Calculated properties

a collision-limit estimate on PBE0-D3(BJ) gives the gas-phase reaction GeMe(NMe2)3 → Ge(NMe2)3 + Me (remark: not checked against measurements) a log10 of an upper bound on the high-pressure rate constant in s⁻¹ at 200 °C of -15.2, a log10 of an upper bound on the high-pressure rate constant in s⁻¹ at 300 °C of -9.3 and a log10 of an upper bound on the high-pressure rate constant in s⁻¹ at 400 °C of -5.2.